| Formula | Space group | Functional | Result |
|---|---|---|---|
| orthorhombic BiLa₂Sn | Cmcm | r2SCAN+rVV10 | mean Bader basin volume (La) 25.8 Å³; mean Bader basin volume (Sn) 39.0 Å³; mean Bader basin volume (Bi) 46.5 Å³ |
| monoclinic K₃S₆SmTb₂ | C2/m | r2SCAN+rVV10 | mean Bader basin volume (K) 20.7 Å³; mean Bader basin volume (Sm) 17.8 Å³; mean Bader basin volume (Tb) 16.3 Å³; mean Bader basin volume (S) 33.2 Å³ |
| orthorhombic B₄CoY | Pbam | r2SCAN | mean Bader basin volume (Y) 12.2 Å³; mean Bader basin volume (Co) 10.1 Å³; mean Bader basin volume (B) 8.7 Å³ |
| tetragonal NbNiPt₁₄ | P4/mmm | r2SCAN | mean Bader basin volume (Nb) 11.1 Å³; mean Bader basin volume (Ni) 9.9 Å³; mean Bader basin volume (Pt) 15.8 Å³ |
| Tl3RuO7 | Pbam | r2SCAN | mean Bader basin volume (Tl) 16.1 Å³; mean Bader basin volume (Ru) 9.6 Å³; mean Bader basin volume (O) 12.4 Å³ |
| tetragonal NbW₇ | P4/mmm | r2SCAN | mean Bader basin volume (Nb) 13.3 Å³; mean Bader basin volume (W) 16.5 Å³ |
| tetragonal AlRuScZr | P4mm | r2SCAN | mean Bader basin volume (Sc) 11.0 Å³; mean Bader basin volume (Zr) 15.0 Å³; mean Bader basin volume (Ru) 23.8 Å³; mean Bader basin volume (Al) 22.4 Å³ |
| monoclinic Pd₂SbSr₂ | C2/c | r2SCAN+rVV10 | mean Bader basin volume (Sr) 19.3 Å³; mean Bader basin volume (Pd) 26.0 Å³; mean Bader basin volume (Sb) 32.9 Å³ |
| triclinic C₂₀H₂₀N₁₀NiO₂S₄ | P1̄ | r2SCAN+rVV10 | mean Bader basin volume (Ni) 13.2 Å³; mean Bader basin volume (C) 8.6 Å³; mean Bader basin volume (O) 17.1 Å³; mean Bader basin volume (N) 15.1 Å³; mean Bader basin volume (H) 4.4 Å³; mean Bader basin volume (S) 26.9 Å³ |
| orthorhombic AgBr₅Rb₂Sn | Cmc2₁ | r2SCAN+rVV10 | mean Bader basin volume (Rb) 27.6 Å³; mean Bader basin volume (Ag) 24.0 Å³; mean Bader basin volume (Sn) 24.1 Å³; mean Bader basin volume (Br) 38.5 Å³ |
| cubic Cr₄CuTe₈Zn | F4̄3m | r2SCAN+rVV10 | mean Bader basin volume (Cu) 17.0 Å³; mean Bader basin volume (Zn) 16.9 Å³; mean Bader basin volume (Cr) 12.1 Å³; mean Bader basin volume (Te) 34.1 Å³ |
| tetragonal Ga₃Nb₂ | P4/m | r2SCAN | mean Bader basin volume (Nb) 15.9 Å³; mean Bader basin volume (Ga) 16.4 Å³ |
| orthorhombic As₂Ni₄Sr | Cmmm | r2SCAN | mean Bader basin volume (Sr) 18.4 Å³; mean Bader basin volume (Ni) 12.6 Å³; mean Bader basin volume (As) 21.8 Å³ |
| hexagonal Ge₃LaW | P6₃/mmc | r2SCAN | mean Bader basin volume (La) 20.9 Å³; mean Bader basin volume (W) 17.7 Å³; mean Bader basin volume (Ge) 20.1 Å³ |
| ZrPdCu2 | Cmcm | r2SCAN | mean Bader basin volume (Zr) 13.1 Å³; mean Bader basin volume (Pd) 18.6 Å³; mean Bader basin volume (Cu) 13.7 Å³ |
| tetragonal AsFSe₂Sr | P4/nmm | r2SCAN+rVV10 | mean Bader basin volume (Sr) 16.5 Å³; mean Bader basin volume (As) 19.4 Å³; mean Bader basin volume (Se) 30.0 Å³; mean Bader basin volume (F) 13.3 Å³ |
| PtAgSb6 | C2/m | r2SCAN+rVV10 | mean Bader basin volume (Pt) 23.9 Å³; mean Bader basin volume (Ag) 20.9 Å³; mean Bader basin volume (Sb) 29.0 Å³ |
| hexagonal As₄Co₆La | P6̄m2 | r2SCAN | mean Bader basin volume (La) 18.7 Å³; mean Bader basin volume (Co) 11.6 Å³; mean Bader basin volume (As) 16.7 Å³ |
| NaPuO3 | Pnma | r2SCAN+U | mean Bader basin volume (Na) 8.4 Å³; mean Bader basin volume (Pu) 14.8 Å³; mean Bader basin volume (O) 15.1 Å³ |
| orthorhombic AuGa₂Pd₈ | Immm | r2SCAN | mean Bader basin volume (Pd) 16.1 Å³; mean Bader basin volume (Au) 17.2 Å³; mean Bader basin volume (Ga) 11.3 Å³ |
| trigonal HfN₂Ti₃ | P3̄m1 | r2SCAN | mean Bader basin volume (Hf) 19.3 Å³; mean Bader basin volume (Ti) 12.2 Å³; mean Bader basin volume (N) 11.5 Å³ |
| monoclinic Al₃Au₆Cu | P2₁/m | r2SCAN | mean Bader basin volume (Cu) 12.1 Å³; mean Bader basin volume (Au) 23.2 Å³; mean Bader basin volume (Al) 7.2 Å³ |
| C14 Laves phase BaNa₂ | P6₃/mmc | r2SCAN | mean Bader basin volume (Na) 29.1 Å³; mean Bader basin volume (Ba) 76.1 Å³ |
| cubic Ni₆Sc₁₂Si | Im3̄ | r2SCAN | mean Bader basin volume (Sc) 13.8 Å³; mean Bader basin volume (Ni) 24.0 Å³; mean Bader basin volume (Si) 37.2 Å³ |
| orthorhombic Hf₂Ir₃Ti | Immm | r2SCAN | mean Bader basin volume (Hf) 12.7 Å³; mean Bader basin volume (Ti) 8.6 Å³; mean Bader basin volume (Ir) 22.4 Å³ |
| rhombohedral P₂SeY₄ | R3̄m | r2SCAN+rVV10 | mean Bader basin volume (Y) 20.8 Å³; mean Bader basin volume (P) 30.9 Å³; mean Bader basin volume (Se) 31.2 Å³ |
| Co3Te2Se2 | C2/m | r2SCAN | mean Bader basin volume (Co) 11.3 Å³; mean Bader basin volume (Te) 25.9 Å³; mean Bader basin volume (Se) 22.5 Å³ |
| monoclinic BaLiPmSe₃ | P2₁/m | r2SCAN+rVV10 | mean Bader basin volume (Li) 3.5 Å³; mean Bader basin volume (Ba) 27.8 Å³; mean Bader basin volume (Pm) 19.3 Å³; mean Bader basin volume (Se) 39.3 Å³ |
| monoclinic F₆H₃NSb | C2/c | r2SCAN+rVV10 | mean Bader basin volume (Sb) 8.1 Å³; mean Bader basin volume (N) 10.9 Å³; mean Bader basin volume (H) 2.1 Å³; mean Bader basin volume (F) 14.7 Å³ |
| tetragonal TiZn₃Zr₄ | P4/mmm | r2SCAN | mean Bader basin volume (Zr) 18.5 Å³; mean Bader basin volume (Ti) 16.9 Å³; mean Bader basin volume (Zn) 20.4 Å³ |
| monoclinic Ca₈InSn₂ | C2/m | r2SCAN | mean Bader basin volume (Ca) 20.3 Å³; mean Bader basin volume (In) 76.3 Å³; mean Bader basin volume (Sn) 64.8 Å³ |
| triclinic Ni₂O₈P₂Sr | P1̄ | r2SCAN+U | mean Bader basin volume (Sr) 16.8 Å³; mean Bader basin volume (Ni) 9.2 Å³; mean Bader basin volume (P) 2.8 Å³; mean Bader basin volume (O) 13.7 Å³ |